First-principles data

| compound | space group | system | method | remark | net spin moment of the cell [μB] | largest spin moment on one atom [μB] |
|---|---|---|---|---|---|---|
| Ge3Hf3N8 | P-6 | germanium-site bismuth, 1 of 6 replaced | DFT (r2SCAN) | doubtful | 0.333 | 0.077 |
| CaMgS2 | R-3m | magnesium-site indium, 1 of 7 replaced | DFT (PBEsol) | - | 1 | 0.334 |